Simulation summary

compound & symmetry & functional & remark & energy of mixing ΔE_mix (reference states: PtRuNi2Si2 and IrRuNi2Si2, both in space group P4mm) [meV atom⁻¹] \\
\hline
Ni4Ru2PtIrSi4 & No. 107 & PBEsol+SOC & doubtful: it includes the strain energy of another functional's geometry & -1.148 \\